Computed values

1. TaNb(100) slab in Cmmm, #65, 9.8 Å film: AM05 (remark: doubtful: it includes the strain energy of another functional's geometry) surface formation energy 2.78 J/m²
2. rock-salt titanium monocarbide(110) slab, 6.1 Å film: PET-OMat-S (machine-learned potential) surface formation energy 3.31 J/m²; vs lab value: TiC (Fm-3m): mean surface energy 1.19 J/m² (polycrystal)
3. Al4PAsSb2(010) slab in Cm, #8, 10.4 Å film: MACE-MPA-0 (machine-learned potential) surface formation energy 0.52 J/m²
4. CSi3(11-20) slab in P3m1, #156, 6.8 Å film: Tersoff (force field) surface formation energy 0.91 J/m²